{"compound": "monoclinic hafnium oxide", "system": "S–Sr defect pair (S_O–Sr_Hf), charge +1, spin 1/2, on the O site with 3 Hf at a mean 2.08 Å, about C1 symmetry, nucleus: Sr with 6 O at 2.25 to 2.51 Å and 1 S at 2.74 Å, part of the defect, 2.74 Å from the atom with the most spin", "method": "PBEsol on HSE06 geometries", "remark": "this charge is never the stable one", "C_Q(⁸⁷Sr) [MHz]": 74.6, "net spin within the atom's Voronoi cell [electrons]": 0.022}
{"compound": "bilayer of PtSSe (S-Pt-Se from the bottom) on PtSSe (Se-Pt-S from the bottom) sliding from AcB CbA to AcB AcB stacking", "system": "sites lettered from the bottom, anions in capitals", "method": "LDA", "remark": "not checked against measurements; the LDA lacks long-range dispersion", "interlayer binding energy (in AcB AcB stacking) [meV/Å²]": 25.19}
{"compound": "antipolar Pbca phase of Hf₀.₅Zr₀.₅O₂ with Y and Ta substituted on 6.25% and 6.25% of the cation sites, respectively", "system": "clamped to the polar phase's (001) plane at 0% biaxial strain, in its own lowest orientation, one quasi-random Hf14Zr14Y2Ta2O64 cell", "method": "HSE06 on r2SCAN+rVV10 geometries", "remark": "not checked against measurements", "energy above the polar Pca2_1 film [meV per formula unit]": -8.4}
{"compound": "HfO₂ (Pca2₁) doped with Sn at 6.25% of the cation sublattice", "system": "(111) film at +2% biaxial strain, one quasi-random Hf30Sn2O64 cell, uniform polarization reversal with the polar and spacer layers swapping roles", "method": "HSE06 on r2SCAN+rVV10 geometries", "remark": "not checked against measurements; may be too low, as this method's own top may lie elsewhere", "polarization switching barrier [meV per formula unit]": 12.8}
{"compound": "ZrO₂ with the monoclinic P21/c structure and 6.25% cationic substitution by Sn", "system": "clamped to the polar phase's (111) plane at 0% biaxial strain, in its own lowest orientation, one quasi-random Zr30Sn2O64 cell", "method": "PBEsol", "remark": "not checked against measurements; the monoclinic phase is strongly distorted", "energy above the polar Pca2_1 film [meV per formula unit]": 23.8}
{"compound": "Ti₂CN", "space_group": "I4₁/amd", "system": "interstitial Ni atom, an ordered alloy", "method": "PBEsol on r2SCAN geometries", "remark": "not checked against measurements", "dissolution energy of Ni, referenced to bulk Ni [eV]": 5.24}
{"compound": "In-Ga-Zn oxide (amorphous, 3:2:1 metal atomic ratio)", "system": "O atom (bonded to 1 In, 1 Ga and 1 Zn at 1.83 to 2.15 Å), defect-free, quenched sample 3", "method": "r2SCAN with semicore states", "remark": "such values missed their lab check; a learned potential made the glass", "¹⁷O quadrupole coupling C_Q (eQV_zz/h) [MHz]": 4.74}
{"compound": "reaction HCOOH* → HCO* + OH* on Ir(111) precovered with 1.9 hfac per nm²", "system": "1.61 nm² cell, hfac: hexafluoroacetylacetonate", "method": "optB88-vdW//rev-vdW-DF2", "remark": "the same calculation in rev-vdW-DF2 missed its lab check on clean surfaces' barriers; any barrier to entering the layer is left out", "apparent activation energy relative to the gas-phase reactant [eV]": -0.31}
{"compound": "beta-silicon nitride", "space_group": "P6₃/m", "system": "B–Mg defect pair (B_Si–Mg_Si), in its lowest form at each charge", "method": "DD-r2SCAN", "remark": "the supercell may bias an open shell's anisotropy; not checked against measurements", "dΔE_f/dε for (001) in-plane biaxial strain (positive in tension), q = -2, ε_F = 0 at the VBM [meV/%]": -78, "strain derivative of the defect formation energy for uniaxial stress along [100] (tensile strain positive), charge state -2, E_F at the VBM, minimum over defect orientations [meV/%]": -72, "strain coefficient of the formation energy (tension positive) for uniaxial loading along [100] with free lateral relaxation, most positive over orientations, charge -2, Fermi level at E_V [meV/%]": 26}
{"compound": "O vacancy with 2 added H atoms near the amorphous HfO₂/amorphous SiO₂ interface", "system": "0.8 Å into the amorphous SiO2 from interface 1", "method": "HSE06", "remark": "one site in one model", "spin-only total magnetic moment of the supercell, charge state 0 [μB]": 0.00}
{"compound": "low-cristobalite SiO₂(101) (NH₂ coverage: 4.9 nm⁻²)", "system": "band of the Si-N stretch of NH bonded to Hf and Si (one mode per cell) at the reacting site after the step N-H* + Hf(NEtMe)4 → N-Hf(NEtMe)3* + HNEtMe, 1.6 nm² cell", "method": "PBEsol", "remark": "not checked against measurements; one of several forms of this termination; the product may have lower forms; rough, from few k-points", "IR intensity per cell summed over both in-plane directions [km/mol]": 89}
{"compound": "ordered Mg₀.₇₅Cd₀.₂₅Te", "space_group": "P4̄3m", "system": "Mg-site Cr, an ordered alloy", "method": "DD-RSH-CAM", "Cr–Te nearest-neighbour bond length for charge +1 [Å]": 2.71, "Cr dopant offset from the lattice site at q = +1 [Å]": 0.10, "Cr–Te nearest-neighbour bond length for charge 0 [Å]": 2.79, "Cr dopant offset from the lattice site at q = 0 [Å]": 0.01, "Cr–Te nearest-neighbour bond length for charge -1 [Å]": 2.81, "Cr dopant offset from the lattice site at q = -1 [Å]": 0.01}
{"compound": "a-In-Zn-O (cation ratio In:Zn = 2:1)", "system": "In atom (bonded to 5 O at 2.05 to 2.28 Å), defect-free, quenched sample 5", "method": "r2SCAN with semicore states", "remark": "such values missed their lab check, which had only other elements; a learned potential made the glass", "¹¹⁵In C_Q [MHz]": -275}
{"compound": "TiN/AlN/TiN stack in short circuit ((0001)-oriented wurtzite film, Ti-terminated (111) electrodes)", "system": "8 cation planes thick, rock-salt TiN strained to fit the film, abrupt single-domain model, with 2/3 N added for each outermost cation at its top interface, polarized toward the top interface", "method": "LDA on r2SCAN+rVV10 geometries", "remark": "not checked against measurements; includes any change in the interface's reconstruction", "ΔE(stoichiometric → N-rich interface), with N taken from N₂ at 0 K, uncorrected [eV per N added]": -2.82}
{"compound": "clean Pt(111)", "system": "C atom (in CH3; bonded to 3 H, and to Pt of the surface) of the adsorbed product of the step SiMe3* → SiMe2* + Me* (earlier: SiMe3(NMe2) dissociates at its bond to NMe2), coverage 0.94 per nm²", "method": "r2SCAN+rVV10", "remark": "the program warned about the relaxation's electronic state; the product may have lower forms", "r(C-H) [Å]": 1.09, "C–Pt(surf) bond length [Å]": 2.05, "vertical offset Δz from the highest non-H atom of the pre-adsorption surface [Å]": 2.3}
{"compound": "a-In-Zn-O (cation ratio In:Zn = 5:1)", "system": "O atom (neighbours Zn at 2.00 Å (which has 5 O), In at 2.09 Å (6 O), In at 2.12 Å (6 O); 2.66 Å from the defect) at an O vacancy (charge +2; the missing O was bonded to 4 In; nearest metals In at 2.0 Å, In at 2.5 Å, In at 2.9 Å, In at 3.0 Å and Zn at 3.2 Å), 1 eV broadening, energy scale calibrated to ZnO's measured peak", "method": "r2SCAN with a full core hole", "remark": "such values missed their lab check; a learned potential made the glass; includes a lasting rearrangement of the glass", "onset energy of the oxygen K-edge NEXAFS spectrum at the 0.25 Mb level [eV]": 530.92, "E_centroid (O K-edge XAS, 528–548 eV) [eV]": 538.30, "X-ray absorption peak energy E_p (O K edge, 1st of 2 peaks) [eV]": 533.0, "energy of the 2nd of 2 peaks in the O K-edge XANES [eV]": 538.3}